{"formula": "(201)-oriented intermetallic In5Sn2Bi5 surface", "sg": "C2/m, No. 12", "xc": "RPBE", "remark": "perhaps lowered by a distortion", "E_surf [J m-2]": 0.2}
{"formula": "thallium copper hafnium selenide Tl2Cu2Hf3Se8", "sg": "C2/m, No. 12", "xc": "DD-r2SCANH with spin-orbit coupling", "calculated electronic band gap [eV]": 1.3}
{"formula": "barium manganese ruthenium oxide BaMn2Ru4O11", "sg": "C2/c, No. 15", "xc": "r2SCAN meta-GGA", "shear modulus G [GPa]": 77, "E-modulus [GPa]": 202}
{"formula": "α-WB", "sg": "I41/amd", "xc": "r2SCAN meta-GGA", "elongation of the equilibrium morphology": 1.09, "flatness of the minimum-surface-energy crystal shape": 1, "Wulff area fraction of the main facet family [%]": 63, "surface energy weighted by Wulff facet area fractions [J m-2]": 2.586, "formation energy of a 5 nm nanoparticle [eV atom⁻¹]": -0.160, "equilibrium crystal shape (ECS) sphericity Ψ": 0.91}
{"formula": "indium gallium vanadium oxide In7GaV8O28", "sg": "C2, No. 5", "xc": "r2SCAN+U", "ρ [g/cm³]": 4.97, "decomposition energy ΔEd (compound minus competing phases) [meV/atom]": 34}
{"formula": "Ag2NO3I", "sg": "P2_12_12_1, No. 19", "xc": "r2SCAN meta-GGA", "ρ [g/cm³]": 5.52, "decomposition energy ΔEd (compound minus competing phases) [meV/atom]": -3, "E_coh [eV atom⁻¹]": 3.21}
{"formula": "Mg2Ag3Zn", "sg": "Cmmm", "case": "no spin", "xc": "r2SCAN meta-GGA", "ρ [g/cm³]": 7.07, "E_coh [eV atom⁻¹]": 2.41, "DOS at EF [per eV per atom]": 0.247}
{"formula": "yttrium scandium nitride YSc2N3", "sg": "P-3m1, No. 164", "xc": "r2SCAN meta-GGA", "electronic contribution to the dielectric constant from r2SCAN": 10.20}